Computed values

crystal  symmetry  system  theory  remark  calculated occupied-unoccupied gap [eV]
SiC2N4  Pn-3m  Ga_C defect, site fraction 1/16  r2SCAN+rVV10  doubtful: the run may have ended in a false, metastable or unconverged electronic or spin state  0.000